Benchmark for pentahydrite (MgSO4·5H2O)

### Density
| source | value | notes |
|---|---|---|
| experiment | 1.896 g/cm³ | pentahydrite |
| experiment | 1.904 g/cm³ | pentahydrite, X-ray |
| r2SCAN+D3 | 1.99 g/cm³ | calculated |
| r2SCAN+rVV10 | 2 g/cm³ | calculated |